Computed values

crystal  system  functional  remark  result
H-precovered Al0.25Ga0.75N(0001), reaction site excepted  reaction Mg(C5H5)2(g) + NH2* → NH(MgC5H5)* + C5H6(g) (exchange with a surface group; the two bonds swap partners) at a surface Ga atom, 75% H coverage of the top-layer atoms, H bonded to a neighbouring Ga, lateral cell area 1.04 nm²  r2SCAN+rVV10  one random arrangement of the alloy; the saddle covers only a later part of the step; the surface rearranged as it relaxed  ΔZPE‡ from the initial state of the path -0.18 eV; zero-point vibrational energy (ZPVE) correction to the TS energy, relative to the separated reactants -0.17 eV
α-cristobalite SiO2(101) surface with a single-silanol density of 4.9 nm⁻²  reaction O-AlMe(OiPr)* + H → O-Al(OiPr)* + CH4 (ligand's removal by a hydrogen atom; following O-H* + AlMe2(OiPr) → O-AlMe(OiPr)* + CH4; the grafted Al is bonded to one O and one OH of the surface), surface supercell of 1.63 nm²  r2SCAN+rVV10  -  difference in zero-point energy between the transition state and the adsorbed state 0.11 eV; zero-point vibrational energy (ZPVE) correction to the TS energy, relative to the separated reactants 0.13 eV; zero-point vibrational contribution to ΔE_ads in the pre-reaction state 0.02 eV; ΔZPE of reaction (separated reactants → separated products) 0.24 eV
(2×1) Si(100) with H on every dimer atom, one each  etch step (*Si)2SiF2 + HF(g) + NH3(g) → (*Si)SiF3 + *SiH + NH3(g) (HF breaking the Si-Si back bond, with NH3 as the proton's relay; once the site has reacted with 1 HF), cell area 1.18 nm²  r2SCAN+rVV10  -  ZPVE correction to the activation barrier from the adsorbed state -0.07 eV; ZPE correction to ETS (referenced to separated reactants) 0.09 eV; zero-point energy correction to the co-adsorption energy of the reactant pair before reaction 0.16 eV; ΔZPE of reaction (separated reactants → separated products) 0.03 eV
hydrogen-terminated Ge(110) surface  reaction SiH2Cl2(g) + H* → SiH2Cl* + HCl(g) (exchange with a surface group; the two bonds swap partners) at a surface Ge atom, surface supercell of 1.36 nm²  r2SCAN+rVV10  -  difference in zero-point energy between the transition state and the adsorbed state -0.07 eV; zero-point vibrational energy (ZPVE) correction to the TS energy, relative to the separated reactants -0.06 eV; zero-point vibrational contribution to ΔE_ads in the pre-reaction state 0.01 eV; ΔZPE of reaction (separated reactants → separated products) -0.05 eV
β-Si3N4(10-10) with 4.5 NH2 and 4.5 NH per nm²  etch step (*N)3Si(NH2) + HF(g) → (*N)2SiF(NH2) + *NH (HF breaking the Si-N back bond, with a neighbouring group of the surface as the proton's relay), 1.32 nm² cell  r2SCAN+rVV10  -  change in zero-point energy from the adsorbed reactant to the transition state -0.04 eV; zero-point vibrational energy (ZPVE) contribution to the transition state energy relative to isolated reactants -0.01 eV; vibrational zero-point correction to ΔE_ads of the unreacted molecule 0.03 eV; ZPE correction to the reaction energy (separated reactants → product) 0.11 eV
otherwise clean Si(001)-2×1, with its top two layers of Ge  reaction Cl* + H* → HCl(g) (recombinative desorption) at the two atoms of one dimer (Ge-Cl and Ge-H), surface supercell of 2.36 nm²  r2SCAN+rVV10  -  ΔZPE‡ -0.09 eV; zero-point energy correction to the reaction energy to the separated products -0.06 eV
(01-12) surface of α-AlF3 at its pentacoordinate site  ligand transfer F* + HCOOH → HCOO* + HF, which hands HCOO to a top Al atom (originally bonded to 5 F), cell area 1.92 nm²  r2SCAN+rVV10  -  ZPVE correction to the activation barrier from the adsorbed state -0.08 eV; ZPE correction to ETS (referenced to separated reactants) 0.00 eV; change in zero-point energy on adsorption, before reaction 0.08 eV; ΔZPE of reaction (separated reactants → separated products) -0.03 eV